DFT results

r²SCAN gives GaAl$_2$BN$_4$ (I$\bar{4}$, #82) a hole conductivity effective mass (directional harmonic mean) of 0.631 m_0.